First-principles data

monoclinic SnZn5S5Se [#6] | PET-OMat-S (machine-learned potential) | Hill shear modulus: 23.42 GPa | E_VRH: 60.76 GPa | Poisson's ratio from the Hill-averaged bulk and shear moduli: 0.297 | longitudinal sound speed in the polycrystalline material: 4.385 km/s | speed of sound (shear waves, polycrystal): 2.356 km/s | Debye temperature (elastic): 277.6 K
rhombohedral Bi6OsO12 [#148] | CHGNet 0.3.0 (machine-learned potential) | Hill shear modulus: 27.13 GPa | E_VRH: 72.64 GPa | elastic constant C11: 107.3 GPa | elastic constant C12: 56.36 GPa | elastic constant C13: 51.84 GPa | elastic constant C33: 145.8 GPa
orthorhombic Pt2PdSrO6 [#65] | PBEsol | Hill shear modulus: 57.69 GPa | E_VRH: 157.4 GPa | Poisson's ratio from the Hill-averaged bulk and shear moduli: 0.364 | longitudinal sound speed in the polycrystalline material: 5.401 km/s | speed of sound (shear waves, polycrystal): 2.496 km/s | Debye temperature (elastic): 363.6 K
trigonal Hg6TeS5 [#157] | Stillinger-Weber (force field) | Hill shear modulus: 22.07 GPa | E_VRH: 59.32 GPa | elastic constant C11: 94.59 GPa | elastic constant C12: 50.28 GPa | elastic constant C13: 45.39 GPa | elastic constant C33: 98.98 GPa
HfNb3N2 [P4mm], on the lattice of HfW3N2 | PET-OMat-S (machine-learned potential) | Hill shear modulus: 111.6 GPa | E_VRH: 298.4 GPa | elastic constant C11: 448.3 GPa | elastic constant C12: 259.3 GPa | elastic constant C13: 218.4 GPa | elastic constant C33: 454.5 GPa
tetragonal ordered InAs0.75Sb0.25 [#115] | r²SCAN | Hill shear modulus: 26.01 GPa | E_VRH: 67.09 GPa | elastic constant C11: 92.79 GPa | elastic constant C12: 25.86 GPa | elastic constant C13: 41.52 GPa | elastic constant C33: 75.47 GPa
orthorhombic Au2U [#63] | SevenNet-0 (machine-learned potential) (remark: doubtful: it relaxed to a cell whose proportions differ from the given one's by over 8%) | Hill shear modulus: 11.89 GPa | E_VRH: 34.24 GPa | Poisson's ratio from the Hill-averaged bulk and shear moduli: 0.440 | longitudinal sound speed in the polycrystalline material: 2.659 km/s | speed of sound (shear waves, polycrystal): 0.869 km/s | Debye temperature (elastic): 104.7 K
rhombohedral BiKSeTe [#160] | PET-MAD-S 1.6 (machine-learned potential) | Hill shear modulus: 16.36 GPa | E_VRH: 41.29 GPa | elastic constant C11: 53.92 GPa | elastic constant C12: 15.75 GPa | elastic constant C13: 19.53 GPa | elastic constant C33: 42.92 GPa